DFT results

Within MACE-MPA-0 (machine-learned potential), trigonal LaLuO<sub>3</sub> in P3m1 (-1.6% (0001) biaxial strain) (remark: without LO-TO splitting) is found to have a highest Γ-point phonon frequency of 505 cm-1.
Within GGA-PBEsol, monoclinic Ti<sub>2</sub>TaVC<sub>4</sub> in C2/m is found to have a DOS within ~0.2 eV of E<sub>F</sub> of 0.368 states/eV per atom.
rhombohedral ordered Sn<sub>0.2</sub>Si<sub>0.3</sub>Ge<sub>0.5</sub> in R3m ([1-100] axis strained uniaxially by -3%) was studied in GGA-PBE, where its atomic volume equals 24.7 Å³/atom.
orthorhombic TiPtSi in Pnma (-1% (010) biaxial strain) was studied in GGA-PBEsol, where its atomic volume equals 14.4 Å³/atom.
Within MACE-MPA-0 (machine-learned potential), trigonal ordered Zn<sub>0.5</sub>Cd<sub>0.5</sub>Se in P3m1 (+1.2% (0001) biaxial strain) is found to have an atomic volume of 27.3 Å³/atom.
Within LDA, trigonal AuCu<sub>2</sub> in P-3m1 ([0001] axis strained uniaxially by -2%) is found to have a DOS within ~0.2 eV of E<sub>F</sub> of 0.284 states/eV per atom, a mean magnitude of the group velocity on the Fermi surface of 10.63 10⁵ m/s and a uniaxial normal stress (compression negative) of -4.075 GPa.
LuIn3 in Pm-3m (-3.6% biaxial strain in the (001) plane) was studied in LDA (remark: doubtful), where its mean magnitude of the group velocity on the Fermi surface equals 6.735 10⁵ m/s.
Within vdW-DF2, orthorhombic ordered LiCl<sub>0.75</sub>Br<sub>0.25</sub> in Cmmm is found to have an incompressibility of 33 GPa.
ScYN2 in P3m1 was studied in SevenNet-0 (machine-learned potential), where its formation energy per atom equals -1.68 eV atom⁻¹.
trigonal SnSi<sub>5</sub>C<sub>6</sub> in P3m1 ([0001] axis strained uniaxially by -3%) was studied in GGA-PBEsol, where its lattice parameter along the a axis equals 3.171 Å, its cell length c equals 15.11 Å, its density ρ equals 4.181 g/cc, its ⟨d<sub>NN</sub>⟩ equals 1.867 Å, its shortest center-to-vertex distance in the Si coordination polyhedron equals 1.811 Å and its distance from silicon to the furthest atom in its first coordination sphere equals 1.921 Å.
Within HSE, hexagonal Sc<sub>2</sub>GaAlO<sub>6</sub> in P-6m2 ([0001] axis strained uniaxially by +1.6%) is found to have a calculated minimum direct band gap of 5.027 eV.
trigonal S in P3<sub>2</sub>21 (pressurized to 3 GPa) was studied in PBE+D3(BJ), where its lattice parameter along the a axis equals 3.949 Å, its cell length c equals 4.437 Å, its density ρ equals 2.665 g/cc, its ⟨d<sub>NN</sub>⟩ equals 2.083 Å, its shortest center-to-vertex distance in the S coordination polyhedron equals 2.083 Å and its distance from sulfur to the furthest atom in its first coordination sphere equals 2.083 Å. In the lab, S (rhombic α, Fddd) at ambient pressure shows a density of 2.07 g/cm³ (293 K).
rhombohedral AsI<sub>3</sub> in R-3 ([1-100] axis strained uniaxially by +1.6%) was studied in r²SCAN+D3(BJ) (remark: doubtful), where its ⟨d<sub>NN</sub>⟩ equals 2.662 Å, its shortest center-to-vertex distance in the As coordination polyhedron equals 2.661 Å and its distance from arsenic to the furthest atom in its first coordination sphere equals 3.246 Å.
Within r²SCAN+D3(BJ), cubic perovskite CsPbF<sub>3</sub> is found to have a formation energy per atom of -2.78 eV atom⁻¹.
arsenopyrite (FeAsS) (-1% (100) biaxial strain) was studied in GGA-PBE, where its electron effective mass equals 2.52 m_e.
orthorhombic TiMoSi<sub>4</sub> in F222 ([100] axis strained uniaxially by +1%) was studied in GGA-PBEsol, where its distance from titanium to the furthest atom in its first coordination sphere equals 3.174 Å and its mean transverse strain ε<sub>trans</sub> equals -0.158 %.